Crystal  System  Theory  Remark  Shortest bond length Rh-Rh [Å]  Longest bond length Rh-Rh [Å]  Bond length Rh-Cl (to the adsorbate) [Å]
bare Rh(111)  surface Rh atom (bonded to 9 Rh, and to Cl of the adsorbate; level with the adsorbate-free surface's top heavy atom; one of 6 alike) beside reacted Si2Cl6 (split into 2 × Cl2Si (on Rh) and 2 × Cl (on Rh)), coverage 1.01 per nm²  r2SCAN+rVV10  other products may be lower  2.65  2.71  2.45